| crystal | space group | method | remark | result | lab value |
|---|---|---|---|---|---|
| Co$_{12}$P$_{7}$Zr$_{2}$ | P$\bar{6}$ | DFT-r2SCAN | - | bulk modulus 231 GPa | - |
| Ca$_{2}$Mn$_{3}$O$_{8}$ | C2/m | Boltzmann equation in r2SCAN+U | - | share of the lattice thermal conductivity that is tunnelling between modes at 300 K by the Boltzmann equation in r2SCAN+U 1.76 %; mean width of the phonons, as a share of their frequency, in r2SCAN+U at 300 K 0.8 % | - |
| KPPd | P2$_{1}$3 | DFT-r2SCAN | - | calculated band gap 0.00 eV | - |
| Ga$_{2}$MgSc | P4/mmm | DFT-r2SCAN | - | density 4.71 g/cm³; energy above competing phases 109 meV/atom; cohesive energy 3.24 eV/atom; states at Fermi level 0.37 per eV per atom | - |
| CaCoN | P4$_{2}$/mmc | DFT-r2SCAN | without scattering by spins | lattice thermal conductivity along a at 300 K by the Boltzmann equation in r2SCAN 29.17 W/(m K); lattice thermal conductivity along b at 300 K by the Boltzmann equation in r2SCAN 29.17 W/(m K); lattice thermal conductivity along c at 300 K by the Boltzmann equation in r2SCAN 7.48 W/(m K); mean lattice thermal conductivity with one isotope of each element at 300 K by the Boltzmann equation in r2SCAN 22.24 W/(m K); lattice thermal conductivity in its best direction at 300 K by the Boltzmann equation in r2SCAN 29.17 W/(m K) | - |
| Bi$_{2}$O$_{9}$Si$_{3}$ | P6$_{3}$/m | Boltzmann equation in r2SCAN | - | share of the lattice thermal conductivity that is tunnelling between modes at 300 K by the Boltzmann equation in r2SCAN 10.88 %; ratio of the best direction's lattice thermal conductivity to the worst's at 300 K by the Boltzmann equation in r2SCAN 1.12; lattice thermal conductivity in its worst direction at 300 K by the Boltzmann equation in r2SCAN 2.49 W/(m K); mean width of the phonons, as a share of their frequency, at 300 K by the Boltzmann equation in r2SCAN 2.21 %; mean lattice thermal conductivity at 300 K by the Boltzmann equation in r2SCAN 2.69 W/(m K) | - |
| CrB-type AlHf | - | the Boltzmann equation for a metal (on r2SCAN's electron-phonon coupling, with PBEsol's spin-orbit correction) | - | mean free path of electrons at 300 K in r2SCAN, with any correction for spin-orbit coupling 5.6 nm; phonon-limited resistivity at 300 K in r2SCAN, with any correction for spin-orbit coupling 25.26 μΩ cm; resistivity at 300 K of a square wire 8 nm wide in r2SCAN, with any correction for spin-orbit coupling 19.6 μΩ cm; Drude lifetime of the electrons at 300 K in r2SCAN, with any correction for spin-orbit coupling 8.6 fs; ratio of the highest to the lowest resistivity by direction in r2SCAN, with any correction for spin-orbit coupling 2.85; phonon-limited resistivity at 300 K along the best direction in r2SCAN, with any correction for spin-orbit coupling 14.78 μΩ cm | - |
| tetragonal BLiO$_{2}$ | - | DFT-r2SCAN | - | density 2.89 g/cm³; energy above competing phases -17 meV/atom; cohesive energy 5.89 eV/atom | BLiO2 (P21/c): density = 2.18 g/cm³ |